Computed values

compound & system & method & remark & result \\
\hline
R3m-phase InGaZnO$_4$ doped on the Ga site at Si/(Si + Ga) = 11.1 at.% (1.4×10²¹ Si atoms/cm³) & Ga and Zn on separate crystal planes, periodically arranged neutral dopants, cell fixed to the undoped r2SCAN one, spin-orbit interaction omitted & LAK on r2SCAN geometries & the same calculation in HSE06 missed its lab check & calculated Δ(E$_C$ − E$_V$) of the pristine host with the same density n of jellium-compensated electrons 0.017 eV; upward shift of the absorption onset energy (pristine host, same electron density, uniform neutralising background) 1.343 eV; conductivity effective mass of the undoped host with an equal electron concentration in jellium 0.465 m0; intraband plasma frequency of the pure host at equal electron doping with a homogeneous neutralizing background 2.01 eV \\
amorphous SiO2 with 4.1 Si-CH3 per nm² & recoil ejection of H from the surface, outermost H coordinated to 1 C of the surface, one run after a 5.086 eV kick straight out along the normal, lateral cell area 1.45 nm², 0 K & r2SCAN molecular dynamics & a learned potential made the glass & normal kinetic energy of the H atom at 1.83 fs 3.49 eV; normal kinetic energy of the H atom at 4.27 fs 1.38 eV; normal kinetic energy of the H atom at 8.17 fs 0.41 eV; normal kinetic energy of the H atom at 16.93 fs 0.08 eV; normal kinetic energy of the H atom at 31.77 fs 0.07 eV \\